DFT results

Formula, Symmetry, Theory, Remark, E_f [eV/atom], experiment
tetragonal ordered Mg3In0.5Al0.5, "P4/mmm, #123", PET-MAD-S 1.6 (machine-learned potential), -, -0.1, -
tetragonal NiCu4Al5, "P4/mmm, #123", DFT-PBEsol, -, -0.3, -
MgLa2SiO6, R-3, SOGGA11, doubtful: it includes the strain energy of another functional's geometry, -2.7, -
HgZn4S3Te2, Imm2, vdW-DF-C09, -, -0.5, -
ZnSn3O4, Pmm2, hybrid DFT (HSE06), doubtful: it includes the strain energy of another functional's geometry, -1.2, -
monoclinic ZrBr4, "P2/c, #13", MACE-MPA-0+D3(BJ) (machine-learned potential), -, -1.7, "ZrBr4 (cubic, Pa-3): formation enthalpy = -759.8 kJ/mol (298 K)"
monoclinic SnGeSe3, "P21/c, #14", DFT (LDA), doubtful: it includes the strain energy of another functional's geometry, -0.3, -
rhombohedral B2Al3N3P2, "R3m, #160", r²SCAN+SOC, -, -0.6, -